Simulation summary

Mo2V5, (100) slab, approximately 9 Å thick, {332} in cubic notation
functional: HISS
calculated E_gap: 0.00 eV

Sc9ZrAl2 (P4/mmm), Si substituting for Al, 1 in 4
functional: BEEF-vdW
average DOS within approximately ±0.4 eV of the Fermi level: 1.353 states/eV per atom

Au3Sb2(11-20) surface (R-3m), film thickness 7.9 Å
functional: rev-vdW-DF2
remark: doubtful: it includes the strain energy of another functional's geometry
surface energy: 0.82 J/m2

Bi2AgPt (P-3m1)
functional: PET-OMAD-S (machine-learned potential)
G_Hill: 23.90 GPa
Hill-averaged Young's modulus: 65.15 GPa
single-crystal elastic constant C11: 108.4 GPa
single-crystal elastic constant C12: 68.40 GPa
single-crystal elastic constant C13: 58.61 GPa
single-crystal elastic constant C33: 124.2 GPa

LaBa4O5 (I4)
functional: PBEsol
lowest q = 0 optical phonon frequency ν_opt (minus sign if imaginary): 89.67 1/cm

Ir8Rh2Co (C2/m)
functional: MACE-MPA-0 (machine-learned potential)
remark: without LO-TO splitting
highest phonon wavenumber at q = 0 (without LO–TO splitting): 204 1/cm

Sn2Ge3STe4 (Cm)
functional: rVV10
calculated largest energy gap near the Fermi level: 0.401 eV
calculated energy gap between occupied and unoccupied states: 0.401 eV

hexagonal GaInO3, Lu_In defect, site fraction 1/6
functional: mBEEF
remark: doubtful: it includes the strain energy of another functional's geometry
substitutional energy: -4.87 eV

Ga4NP2As (Cm), S_P defect (site 2 of 4), site fraction 1/12
functional: PET-OMAD-S+D3(BJ) (machine-learned potential)
substitutional energy: -0.45 eV

TaSnSSe3 (Pm), sheet, 1 layer
functional: rVV10
average DOS within approximately ±0.2 eV of the Fermi level: 0.385 states/eV per atom

ScAu5 (P-62m), (10-10) surface, 8.6 Å film
functional: r²SCAN
calculated E_gap: 0.00 eV

SnHf2GeO8 (Cmm2), P_O defect (site 4 of 4), site fraction 1/32
functional: HSE06
calculated largest energy gap near the Fermi level: 2.571 eV
calculated energy gap between occupied and unoccupied states: 2.571 eV
net μ_spin per cell: 1 Bohr magnetons
maximum local spin moment: 0.491 Bohr magnetons